crystal & system & method & angle between the HfF$_{2}$O velocity and the surface normal at the moment of escape [deg] & lateral KE of the ejected HfF$_{2}$O as it comes clear [eV] & internal kinetic energy E$_{kin}$,int of HfF$_{2}$O on clearing the surface [eV] & substrate kinetic energy as HfF$_{2}$O escapes from the surface [eV] & maximum atomic displacement in the slab as the HfF$_{2}$O clears the surface [Å] \\
\hline
reconstructed bare monoclinic HfO$_{2}$(001) with 2.8 nm⁻² of O sites then each taken by 2 F & recoil ejection of HfF2 from the surface, outward-normal kick to the whole HfF$_{2}$ group incl. shared ligands, 4 Hf-O and 2 F-Hf bonds to the surface, Hf 1.21 Å below the highest atom, 1.06 nm² cell, 0 K, one trajectory, 21.6 eV recoil & r2SCAN molecular dynamics & 34 & 1.16 & 1.20 & 2.11 & 2.07 \\